LaLi2KI6 (space group R3, #146); r²SCAN+rVV10; Vzz(K) 0.69 ×10²¹ V/m²; ηQ(K) 0.00; absolute value of the nuclear quadrupole coupling constant of potassium 1.01 MHz; highest nuclear quadrupole resonance frequency of potassium 0.504 MHz; Vzz(La) 2.24 ×10²¹ V/m²; ηQ(La) 0.00
InCa6O8 (space group Fm-3m, #225); r2SCAN meta-GGA; log-log slope of magnetic moment versus volume 0.12; bulk modulus (K) 105 GPa
Y8As3TeSe4 (space group R-3m, #166); r²SCAN+rVV10; unscreened free-electron (Drude) plasma energy 3.83 eV; minimum unscreened plasma energy over polarizations 3.70 eV; lowest-energy plasmon 1.88 eV; photon-energy span of the clear window above the plasmon 0.00 eV; solar absorptance at zero transmittance 51 %; T_lum (film thickness 10 nm) 76 %
α-dicerium trisulfide; r2SCAN meta-GGA (remark: One compound that might be among its lowest competing phases, Ce15S22 (structure by analogy, space group C2/m, with 37 atoms in its primitive cell), went uncalculated, so the energy above the hull may be too low); E_hull 0.0 meV/atom
Y2LaK3Se6 (space group C2/m, #12); r²SCAN+rVV10 shifted to the HSE06 gap; long-wavelength index of refraction 2.25; high-frequency dielectric constant 5.08; refractive index at 589 nm 2.39; long-wavelength birefringence 0.119; birefringence (λ = 589 nm) 0.161; Abbe number 11
Ta2La2O5Se2 (space group I4/mmm, #139); r2SCAN meta-GGA; density of states at the Fermi energy 0.28 per eV per atom
MoP2O7 (space group P21/c, #14); r²SCAN+U; mean Bader effective charge QB of Mo 2.55 e; mean Bader effective charge QB of P 3.90 e; mean Bader effective charge QB of O -1.48 e
PdBr4Cl (space group P-1); r²SCAN+rVV10; volume 29.7 Å³/atom